With rev-vdW-DF2, we obtain for Br5ClTa2Zn (space group Cm, #8) a volume of 23.7 Å³/atom.
With HSE06 hybrid DFT, we obtain for Mg2Sn2P3As (space group C2) a calculated widest gap near the Fermi level of 1.989 eV and a calculated gap between filled and empty levels of 1.989 eV.
Calculations on the AgInSe3Zn (010) surface (space group Cm, #8) (6.2 Å thick layer) with HSE06 hybrid DFT yield an electron affinity of 4.00 eV.
Calculations on Ni substituting for Cr in InCrO2 (space group R-3m) (1 in 7) with vdW-DF2 (remark: doubtful: the moment doesn't fit the electron count, so bands are partly filled on this k-mesh) yield a calculated gap between filled and empty levels of 0.000 eV.
With DFT (PBEsol), we obtain for the (11-20) surface of Hg3Zn2Te5 (space group R3m) (9.0 Å film) a surface energy of 0.20 J/m2.
Calculations on AgCl7Cs2 (space group I4/mmm, #139) with PET-OMat-S (machine-learned potential) yield a bulk modulus of 11 GPa.
With r2SCAN meta-GGA, we obtain for Ga2InY5 (space group I4/mcm, #140) a lattice constant a of 7.766 Å and a lattice constant c of 14.33 Å.
Calculations on a platinum atom occupying a silver lattice site (PtAg) (site 2 of 8) in Ag8CuIn5 (space group P3m1, #156) (Pt doping level: 12.5%) with r2SCAN meta-GGA yield a lattice constant a of 3.070 Å, a lattice constant c of 33.13 Å, a mean distance from the doped site to its 12 nearest neighbours of 2.939 Å and a change in volume per atom of -1.571 %.
Calculations on a sheet of In2Te5(II) (space group C2/c) (3 layers) with HSE12 yield an ionization energy of 5.52 eV.
Calculations on a neutral iodine vacancy defect (VI) (site 1 of 3) in AgI5Na4 (space group R-3m, #166) (30-atom cell, μ_i = μ_i(pure element)) with WC (remark: doubtful: it includes the strain energy of another functional's geometry) yield a defect formation energy of 4.03 eV.
Calculations on Ca2CsKSb2 (space group P4mm, #99) with HSE06 hybrid DFT (remark: doubtful) yield a hole mass (harmonic mean over directions) of 2.613 m_e.
Calculations on a zinc atom occupying a cobalt lattice site (ZnCo) (next to 2 Co and 10 Cu) in Co2Cu5Pt (space group Cmmm, #65) (1/8 substitution) with DFT (PBEsol) (remark: doubtful) yield a substitution energy of -1.03 eV.
With HSE06 hybrid DFT, we obtain for the CHf2Zn (001) surface (space group Cmcm, #63) (6.7 Å thick layer) (remark: doubtful: it includes the strain energy of another functional's geometry) a surface energy of 1.82 J/m2.
Calculations on Mg3Hf3Zr (space group P63/m) with HSE06 hybrid DFT yield a density of states within about 0.4 eV of the Fermi level of 0.640 states/eV per atom.
With PET-OMAD-S (machine-learned potential), we obtain for Cs2BaHg2S4 (space group C2/m) a shear modulus (Hill average) of 11.53 GPa, a Young's modulus (Hill average) of 29.15 GPa, a highest zone-centre vibration of the computed cell of 275.9 cm⁻¹, a Poisson's ratio (Hill average) of 0.265, a longitudinal speed of sound in a polycrystal of 2.548 km/s and a transverse speed of sound in a polycrystal of 1.442 km/s.
With DFT-LDA, we obtain for the AgNi2Sn (100) surface (space group Ama2, #40) (6.6 Å thick layer) a density of states within about 0.2 eV of the Fermi level of 0.751 states/eV per atom.
With r²SCAN+rVV10, we obtain for a neutral magnesium vacancy defect (VMg) in BMg2Pt6 (space group P4/mmm, #123) (36-atom cell, μ_i = μ_i(pure element)) a defect formation energy of 3.68 eV.
With TPSS, we obtain for the (010) surface of InAlN2 (space group Pna21) (10.0 Å film) an electron affinity of 4.09 eV.
With r²SCAN+D3(BJ)+SOC, we obtain for a germanium atom occupying an antimony lattice site (GeSb) (site 2 of 2) in AlAs2In3Sb2 (space group P3m1, #156) (1/8 substitution) a substitution energy of 0.48 eV.
With DFT (PBEsol), we obtain for CoCu3Sn6 (space group P2_1/c, #14) (remark: without LO-TO splitting) a top optical phonon of 249 cm-1.
Calculations on In2TiZn (space group P4/mmm, #123) with r²SCAN+SOC yield a density of states within about 0.4 eV of the Fermi level of 0.353 states/eV per atom.
Calculations on a neutral molybdenum antisite on the niobium site (MoNb) (next to 4 Mo and 4 W) in MoNb3W2 (space group P4mm, #99) (24-atom cell, μ_i = μ_i(pure element)) with r2SCAN meta-GGA yield a defect formation energy of 0.07 eV.
Calculations on In2NTi6 (space group P-3m1, #164) with PET-OMat-S (machine-learned potential) (remark: without LO-TO splitting) yield a top optical phonon of 547 cm-1.
With mBEEF, we obtain for the Ni3Sr2 (110) surface (space group Cmce, #64) (4.5 Å thick layer) a density of states within about 0.4 eV of the Fermi level of 1.546 states/eV per atom.